Calculated properties

At the PBEsol level, Rb2OsCl3Br3 (Fmm2) shows a volume per atom of 28.7 Å³/atom.